DFT results

Within r2SCAN+rVV10, RbCoGe$_2$O$_6$ (P-31m) is found to have a shear modulus μ of 48 GPa and an elastic modulus (E) of 123 GPa.

MgNiSn (F-43m) was studied in DFT (r2SCAN), where its shear modulus μ equals 42 GPa and its elastic modulus (E) equals 109 GPa.

RbMgAlF$_6$ (Imma) was studied in DFT (r2SCAN), where its shear modulus μ equals 41 GPa and its elastic modulus (E) equals 102 GPa.

VOF (P-6m2) was studied in DFT (PBE), where its shear modulus μ equals 54 GPa and its elastic modulus (E) equals 143 GPa.

WBe$_2$B$_2$ (I4/mmm) was studied in DFT (r2SCAN), where its shear modulus μ equals 185 GPa and its elastic modulus (E) equals 445 GPa.

Within DFT (PBE), Sr$_2$AlTaO$_6$ (R-3) is found to have a shear modulus μ of 98.5 GPa and an elastic modulus (E) of 247 GPa.

EuLu$_2$ZnAl$_2$ (I4/mmm) was studied in DFT (r2SCAN), where its shear modulus μ equals 36 GPa and its elastic modulus (E) equals 89 GPa.

Within DFT (r2SCAN), PtAu$_2$Zn$_2$ (I4/mmm) (spin-paired calculation) is found to have a shear modulus μ of 39 GPa and an elastic modulus (E) of 109 GPa.

BiRhS (P213) was studied in r2SCAN+rVV10, where its shear modulus μ equals 69 GPa and its elastic modulus (E) equals 175 GPa.

K$_2$Ba$_2$W$_3$O$_{12}$ (P1) was studied in DFT (r2SCAN), where its shear modulus μ equals 13.7 GPa and its elastic modulus (E) equals 35 GPa.

ordered Zr$_{0.5}$Ti$_{0.5}$B$_2$ (P6/mmm) was studied in DFT (PBE), where its shear modulus μ equals 241 GPa and its elastic modulus (E) equals 545 GPa.

ScWB$_3$ (Cmcm) was studied in DFT (r2SCAN), where its shear modulus μ equals 234 GPa and its elastic modulus (E) equals 541 GPa.